DFT results

Calculations on Tl3SeF(0 1 0) surface (P2_1/m) (t_film = 8.4 Å) with LDA yield an E_vac − E_VBM of 4.62 eV.